Simulation summary

| Crystal | Symmetry | Case | Theory | Remark | Result |
|---|---|---|---|---|---|
| 2H-gallium arsenide | - | +1.5% uniaxial strain along [0001] | GFN1-xTB (tight binding) | - | energy relative to the unstrained cell 1.787 meV/atom; uniaxial stress, positive in tension 1.561 GPa |
| YIn2Ga9N12 | P1 | +3% biaxial strain in the (010) plane | GFN1-xTB (tight binding) | - | energy relative to the unstrained cell 12.06 meV/atom; mean in-plane stress, positive in tension 4.696 GPa |
| LaMnZn2 | P4/mmm | -2.25% biaxial strain in the (001) plane | GGA-PBEsol | - | lattice constant a 3.135 Å; lattice constant c 7.306 Å; density 7.504 g/cm³; mean distance to the nearest neighbour 2.731 Å; shortest distance from Zn to its first shell of neighbours 2.596 Å; longest distance from Zn to its first shell of neighbours 2.700 Å |
| BaPbLaPO6 | F-43m | +3% biaxial strain in the (001) plane, other dimensions held | CHGNet 0.3.0 (machine-learned potential) | - | energy relative to the unstrained cell 24.77 meV/atom; mean in-plane stress, positive in tension 8.541 GPa |
| Mg14InSb | P-6m2 | - | GGA-PBE | - | density of states within about 0.4 eV of the Fermi level 0.411 states/eV per atom |
| AgCu2Au | P3m1 | -2.4% biaxial strain in the (10-10) plane | revPBE | - | volume 15 Å³ per atom |
| LuNbTe2 | P-3m1 | - | GGA-PBEsol | - | density of states within about 0.2 eV of the Fermi level 0.460 states/eV per atom; mean Fermi velocity 3.061 10⁵ m/s |
| Sr2TiSnO6 | I4/m | +0.5% biaxial strain in the (001) plane | GGA-PBEsol | - | energy relative to the unstrained cell 0.463 meV/atom; mean in-plane stress, positive in tension 1.439 GPa |
| SnSi2 | Fm-3m | - | LDA | doubtful: it includes the strain energy of another functional's geometry | energy relative to the Imm2 structure 588.6 meV/atom |
| LaPb2NbO6 | Pmm2 | - | SevenNet-0+D3(BJ) (machine-learned potential) | - | volume 17 Å³ per atom |
| CeH3O3 | P63/m | - | GGA-PBE | doubtful | density of states within about 0.4 eV of the Fermi level 0.590 states/eV per atom; spin polarisation near the Fermi level 97.41 % |
| Co3PdNi2 | P3m1 | - | EAM (force field) | - | volume 12 Å³ per atom |